{"compound": "Cl diffusion along the Σ13 (510)[001] symmetric tilt grain boundary in fcc Cu", "method": "r²SCAN", "remark": "this method missed its lab check", "energy of the substitutional Cl above the most stable state of Cl there [eV]": 0.32, "energy of the pair of substitutional Cl and a vacancy on Cu sites above the most stable state of Cl there [eV]": 0.00, "energy of the Cl interstitial or interstitialcy above the most stable state of Cl there [eV]": 0.49}